Calculations on the reaction H2O → OH* + H* (dissociative adsorption) on bare wurtzite ZnO(10-10) (1.34 nm² cell) with r2SCAN+rVV10 (remark: charges from the smooth valence density) yield a q<sub>Bader</sub> of the atoms that came from the gas, at the transition state of 0.00 e and a net Bader charge on the gas-derived atoms with the products adsorbed of 0.02 e.